Calculated properties

According to LAK on r2SCAN geometries, an O atom (bonded to 1 Ga and 2 Zn; 3.53 Å from the defect) at an O vacancy (charge +2; the missing O was bonded to 1 Ga and 3 Zn; nearest metals Zn at 2.1 Å, Zn at 2.2 Å, Zn at 2.3 Å, Ga at 2.4 Å and Zn at 3.5 Å) in a-Ga-Zn-O (cation ratio Ga:Zn = 1:5) (remark: such values missed their lab check; a learned potential made the glass; includes a lasting rearrangement of the glass) has a ¹⁷O quadrupole coupling constant (C_Q) of 4.05 MHz.
According to DFT-PBEsol, cluster of 5 Pd atoms on Cu(111) (adsorbed without reacting with the surface) (remark: the same calculation in r2SCAN+rVV10 missed its lab check) has an energy of the heaped or upright form less the flat-lying form of 1.01 eV.
At the r2SCAN+rVV10 level, the etch step CF4(g) → CF3 (on 1 O) + F (on 1 Hf) (CF4 breaking its C-F bond) on clean m-HfO2(-111) (1.31 nm² supercell) (remark: not checked against measurements) shows a ΔE‡ relative to the adsorbed state of 2.00 eV, a transition-state energy relative to the separated reactants of 1.57 eV, a transition-state energy relative to the final state, E_TS − E_FS of 3.79 eV and a maximum energy climb along the reaction path, from any state to a later one of 2.00 eV.
At the DFT-r2SCAN level, polar orthorhombic (Pca21) ZrO2 with Y on 12.5% of the cation sites and compensating vacancies on 3.12% of the O sites, with the dopants filling adjacent cation planes in turn, normal to the polar phase's c axis (stress-free, Zr28Y4O62 cell) (remark: not checked against measurements; the polar phase is strongly distorted) shows a K_VRH of 196 GPa and an arithmetic mean of the Voigt and Reuss shear moduli of 85 GPa.
According to DFT-r2SCAN, an O atom (neighbours Zn at 1.96 Å (which has 4 O), Zn at 2.23 Å (5 O), In at 2.24 Å (4 O), In at 2.28 Å (6 O); 2.89 Å from the defect) at an O vacancy holding one H (charge +1; as H on metal; the missing O was bonded to 2 In and 1 Ga; nearest metals In at 2.1 Å, In at 2.4 Å, Zn at 2.6 Å, Ga at 2.7 Å and Zn at 3.1 Å) in amorphous In-Ga-Zn-O (In:Ga:Zn = 2:1:1) (remark: not checked against measurements; a learned potential made the glass; without the cell's charged background, about 0.2 eV higher per unit of positive charge; with the core hole its sign may differ) has an initial-state O 1s core-level binding energy shift relative to the O average in the defect-free film of 0.45 eV and an O 1s binding energy shift in the initial-state approximation, relative to the same atom without the defect of 0.23 eV.
According to LAK on r2SCAN geometries, an O atom (bonded to 2 Ga and 1 Zn; 3.90 Å from the defect) at interstitial H (charge +1; as a hydroxyl; nearest metals Ga at 2.4 Å, Zn at 2.5 Å, In at 2.7 Å, Ga at 2.8 Å and In at 3.1 Å) in InGaZnO4 in the amorphous state (remark: such values missed their lab check; a learned potential made the glass) has a ¹⁷O quadrupole coupling constant (C_Q) of 4.89 MHz.
According to DFT-r2SCAN, an In atom (bonded to 6 O; 3.95 Å from the defect) at an O vacancy (charge +2; the missing O was bonded to 3 Ga; nearest metals Ga at 2.5 Å, Ga at 2.6 Å, Ga at 2.8 Å, Zn at 3.5 Å and Ga at 3.6 Å) in amorphous In-Ga-Zn-O (In:Ga:Zn = 1:2:1) (remark: such values missed their lab check, which had only other elements; a learned potential made the glass; includes a lasting rearrangement of the glass) has a quadrupole coupling constant C_Q of ¹¹⁵In of 198 MHz and a quadrupole asymmetry parameter η of 0.35.
At the r2SCAN + T-matrix and Boltzmann transport level, an Au atom occupying a Sn lattice site (Au_Sn) in rutile SnO2 (q = +1, defect density 1×10²⁰ cm⁻³, without phonon-carrier scattering) (remark: this method missed its lab check on dopants that give free carriers; the defect's scattering is probably a little low) shows a mean inverse phonon lifetime at 1.5 THz from defect-induced force-constant changes alone of 0.49 ns⁻¹, a mean inverse phonon lifetime at 2 THz from defect-induced force-constant changes alone of 1.6 ns⁻¹, a mean inverse phonon lifetime at 3 THz from defect-induced force-constant changes alone of 15 ns⁻¹, a mean inverse phonon lifetime at 4 THz from defect-induced force-constant changes alone of 45 ns⁻¹, a mean inverse phonon lifetime at 6 THz from defect-induced force-constant changes alone of 48 ns⁻¹ and a mean inverse phonon lifetime at 8 THz from defect-induced force-constant changes alone of 63 ns⁻¹.
At the CCSD(T)//ωB97X-D3(BJ) level, gas-phase negative ion formation via e⁻ + InBr2I → InBrI + Br⁻ (remark: not checked against measurements) shows a 0 K thermochemical threshold energy of -0.13 eV.
According to scalar-relativistic r2SCAN, the niobium–tantalum neutral-atom pair in isolation (lab energies for Ta on stationary Nb, classical scattering off the repulsive wall of the lowest electronic state found) (remark: not checked against measurements) has a cross-section for nuclear stopping at an energy of 295 eV of 616 eV Å², a cross-section for nuclear stopping at an energy of 884 eV of 1250 eV Å², a cross-section for nuclear stopping at an energy of 2948 eV of 2470 eV Å² and a cross-section for nuclear stopping at an energy of 8843 eV of 4150 eV Å².
According to PBEsol (partly with r2SCAN force constants) + T-matrix and Boltzmann transport, substitutional F (F_Si) in Si (F relaxes away from the ideal site, net defect charge +1, phonon scattering by carriers not included) (remark: the same calculation in r2SCAN missed its lab check on dopants that give free carriers; from a small supercell, whose images affect the defect strongly; rough, as an atom is too loosely held to be harmonic) has a critical defect density n_c for a 10% loss of lattice thermal conductivity (LTC) at 300 K of 8.8e+17 cm⁻³ and a critical defect density n_c for a 50% loss of lattice thermal conductivity (LTC) at 300 K of 2.2e+19 cm⁻³.
At the r2SCAN+rVV10 level, a van der Waals stack of 8 MoS2 monolayers in AbA BcB CaC AbA BcB CaC AbA BcB registry (stacking sequence read from the bottom up, capital letters denote anions) (remark: not checked against measurements) shows a wavefunction weight on layer 6 from the bottom at the valence band edge E_v of 30 %, a wavefunction weight on layer 7 from the bottom at the valence band edge E_v of 43 %, a wavefunction weight on layer 8 from the bottom at the valence band edge E_v of 16 %, an E_CBM(K) − E_vac (top side) of -4.781 eV, a fraction of the CBM probability density in layer 1 from the bottom of 100 % and a fraction of the CBM probability density in layer 2 from the bottom of 0.00 %.
According to DD-PBE0 on HSE06 geometries, an oxygen divacancy (V_O–V_O) in α-Al2O3 (No. 167) (charge +1, spin 1/2, about Ci symmetry, nucleus: Al with 4 O at 1.85 to 1.97 Å, 3.27 Å from the atom with the most spin, mean of 2 alike) (remark: the isotropic part lacks core polarization) has a ²⁷Al Fermi contact coupling A_iso of -104 MHz and a ²⁷Al dipolar hyperfine coupling b (A_∥ = a_iso + 2b) of 10.9 MHz.
At the RPBE level, H solute atom at the Σ9 (221) symmetric tilt grain boundary about the [1-10] axis in body-centred cubic Mo (areal solute density 1/0.89 nm⁻²) (remark: only its sign in r2SCAN was checked against measurements) shows a Rice-Wang change in work of separation per solute atom, solute at its most stable site on either fracture surface (negative if embrittling) of -0.54 eV.
At the ωB97M-V//ωB97X-D3(BJ) level, gaseous SnMe(NH2)3 (name: triamido(methyl)tin) shows a cation relaxation energy (E_relaxed − E_neutral geometry) of -0.72 eV.
At the PBEsol ΔSCF on r2SCAN+rVV10 geometries level, a Cl atom (bonded to Al and 2 Ni of the surface) of reacted SiCl4 (split into Cl3Si (on Al and Ni) and Cl (on Al and Ni)) on clean NiAl(110) slab (θ = 1.08 nm⁻²) (remark: not checked against measurements; other products may be lower) shows a Cl 2p3/2 binding energy shift relative to Cl bonded to Si in gas-phase SiCl4 (work function of the adsorbate-free surface added) of -2.93 eV.
According to transition-state theory on RPBE//r2SCAN+rVV10, the ligand transfer O* + BBr3 → O-BBr2* + Br*, which hands Br to a top In atom (originally bonded to 5 O) on clean bixbyite In2O3(111) (1.78 nm² supercell) (remark: not checked against measurements; a higher saddle may lie on the way; the barrier may be largely the molecule's release from another site; the ligand ends on another atom; the saddle covers only a later part of the step) has a log10(k/s⁻¹) from the adsorbed state at 150 °C of 5.5, a log10(k/s⁻¹) from the adsorbed state at 250 °C of 7.0 and a log10(k/s⁻¹) from the adsorbed state at 350 °C of 8.0.
At the a mean-field microkinetic model on r2SCAN+rVV10//rev-vdW-DF2 (worse than guessing on published processes) level, thermal ALD of Al3Ti on Al-terminated Al3Ti(110) from Ti(N(CH3)2)4, then Al(C2H5)3 (doses: 10 Pa for 2 s then 100 Pa for 10 s, with 5 s purges) (remark: this model missed its lab check; the model has no sink for the precursor's carbon, so any that stays limits growth; saturation is unsure, as dense layers rebuild the surface; no growth of Al3Ti, with solid TiC favoured; that may be false, as this functional puts deposition too far uphill) shows a net Al GPC at 100 °C of 0.00 atoms/nm², a net Ti GPC at 100 °C of 0.00 atoms/nm², a net Al GPC at 200 °C of 0.00 atoms/nm² and a net Ti GPC at 200 °C of 0.00 atoms/nm².
At the DFT-r2SCAN level, a Zn atom (bonded to 4 O; 3.19 Å from the defect) at interstitial H (charge +1; as a hydroxyl; nearest metals Zn at 2.3 Å, In at 2.7 Å, Zn at 2.7 Å, Zn at 2.8 Å and In at 2.8 Å) in amorphous In-Zn oxide (In:Zn = 1:3) (remark: not checked against measurements; a learned potential made the glass; without the cell's charged background, about 0.2 eV higher per unit of positive charge; with the core hole its sign may differ) shows an initial-state Zn 1s core-level binding energy shift relative to the Zn average in the defect-free film of 0.02 eV and a Zn 1s binding energy shift in the initial-state approximation, relative to the same atom without the defect of 0.07 eV.
According to G0W0@r2SCAN + r2SCAN relaxation energies, substitutional Pd (Pd_C) in cubic diamond (C) (remark: less sure for a partly filled d or f shell; the host's gap may be too narrow; a doubtful quasiparticle; not converged with the cell's size; not checked against measurements) has a (0/+1) donor level above the valence band of 2.70 eV.
At the DFT-r2SCAN level, an H atom (neighbours In at 1.99 Å (which has 4 O), In at 2.21 Å (5 O), In at 2.36 Å (5 O); nearest O at 2.69 and 2.73 Å) at an O vacancy holding two H (charge +2; as one H on metal and a hydroxyl; the missing O was bonded to 4 In; nearest metals In at 2.1 Å, In at 2.2 Å, In at 2.3 Å, In at 2.3 Å and In at 3.4 Å) in amorphous In-Ga-Zn-O (In:Ga:Zn = 10:1:1) (remark: such values missed their lab check, which had only other elements; a learned potential made the glass) shows a ²H quadrupole coupling constant C_Q of 0.021 MHz and a quadrupole asymmetry parameter η of 0.73.
According to r2SCAN+rVV10, an isolated Xe atom on a free-standing pristine graphene sheet (translocation transition state) (remark: bonds of the sheet break open) has a highest harmonic vibrational frequency of the guest (sheet fixed) of 264 cm^-1 and a harmonic frequency of the adsorbate's 2nd highest mode (frozen substrate) of 157 cm^-1.
At the DFT-r2SCAN level, an excess chlorine atom in a-TaN (in one cell, at the most stable site, with nearby atoms Ta 2.45, Ta 2.53, N 2.58, N 2.74, Ta 2.75, N 2.76, Ta 2.78 Å away, without zero-point energy) (remark: not checked against measurements; a learned potential made the glass) shows a solution energy per atom at the most stable site relative to Cl2 gas of -1.01 eV.
At the rev-vdW-DF2 level, Al(dmap)(CH3)2 adsorbed on Ni(111) (dmap: 1-dimethylamino-2-propoxide) (remark: this method missed its lab check) shows an E_ad (negative = bound) of -1.21 eV and an E_f [Al(s)/CH4(g)/H2O(g)/NH3(g)/H2(g) references] of 3.01 eV.